Simulation summary

We ran r²SCAN on monoclinic O$_{32}$VY$_{15}$ (Cm) (ISPIN = 1) and found that its E$_f$ is -3.17 eV/atom.

When triclinic C$_8$Hf$_{15}$N$_8$Rh (P1) is calculated with r²SCAN, the density ρ is 12.78 g/cm³, the formation energy ΔE$_{cp}$ relative to the most competing phases is 83 meV atom⁻¹, the cohesive energy (E$_{coh}$) is 7.68 eV/atom and the density of states at the Fermi energy is 0.21 per eV per atom.

When Fe2CoSn3 (Cmmm) is calculated with r²SCAN, the volume is 18.2 Å³/atom.

We ran r²SCAN on monoclinic Bi$_5$Ir$_2$O$_{12}$ (C2/m) and found that its rigidity modulus is 48 GPa and its Young's modulus of elasticity is 127 GPa.

When CrSe7F48 (R-3) is calculated with HSE06+D3, the density ρ is 3.09 g/cm³ and the formation energy ΔE$_{cp}$ relative to the most competing phases is 9 meV atom⁻¹.

We ran HSE on KZnAsO4 (I-4) and found that its calculated direct band gap is 5.45 eV.

We ran r²SCAN on tetragonal B$_4$Fe$_4$Pr (P4$_2$/n) and found that its rigidity modulus is 110 GPa and its Young's modulus of elasticity is 268 GPa.

We ran r²SCAN on the cubic IrNiSi(311) surface (F-43m) (ISPIN = 1) and found that its surface energy is 2.40 J m⁻².